{"formula": "gallium(III) arsenide", "case": "Si_Ga-H_i pair, charge +1, spin 1/2, about C3v symmetry, nucleus: As with 4 Ga at 2.43 to 2.46 Å, 3.66 Å from the atom with the most spin, mean of 3 alike", "xc": "DD-PBE0 on HSE06 geometries", "remark": "this charge is never the stable one; the isotropic part lacks core polarization", "isotropic ⁷⁵As hyperfine coupling a [MHz]": 41.8, "axial ⁷⁵As hyperfine coupling b (A∥ = a + 2b) [MHz]": 6.54}